Computed values

With r²SCAN, we obtain for the (100) surface of CrNbO4 (space group I41md) an E_vac − E_VBM of 6.4 eV.